CH₂CH* + O* → CH₂C* + OH* on Ru(10-11); harmonic transition-state theory on optB88-vdW//rev-vdW-DF2 (remark: the same calculation in rev-vdW-DF2 missed its lab check on barriers); log10 k_fwd (s⁻¹ per site, unit coverages) at 200 °C: 2.9; log10 k_fwd (s⁻¹ per site, unit coverages) at 300 °C: 4.8; log10 k_fwd (s⁻¹ per site, unit coverages) at 400 °C: 6.2; log10 kb (s⁻¹ per site, unit coverages) at 300 °C: 4.4